Calculated properties

At the DFT (r2SCAN) level, manganese substituting for silicon at the Σ5 (210)[001] symmetric tilt grain boundary in fluorite NiSi2 (Si substitutional site, 2.0 Å off the boundary plane, 1 solute/1.30 nm²) (remark: not checked against measurements) shows an impurity segregation energy with respect to a substitutional lattice site in bulk NiSi2 (negative if bound) of 0.16 eV. At the DFT-PBEsol level, Al substituting for Si at the coincidence interface of Si-terminated NiSi2(111) with O-terminated α-quartz SiO2(0001) (one solute atom per 0.88 nm², matched at 7:4 surface cells, rotated by 19.1°, SiO2 strained by 2.4% and 2.4%) (remark: not checked against measurements; an idealized interface, with no sites tried inside the SiO2; the partner has distorted) shows an E_seg at the most stable segregation site, relative to a substitutional site in bulk NiSi2 (negative if bound) of -0.21 eV.